First-principles data

DFT-r2SCAN run on copper (Cu) [Fm-3m], cleavage along a (111) plane decorated with B interstitials, 4.52 B per nm² or 1 per 4 primitive cells of the plane, neutral cell, cut between atomic planes 2.06 Å apart (remark: not checked against measurements) finished: change in the work of rigid separation from the pure host value, per boron atom = 0.60 eV, ideal cleavage strength (rigid separation) = 24.2 GPa, relative change in maximum cleavage stress compared with the pristine crystal = 8.7 %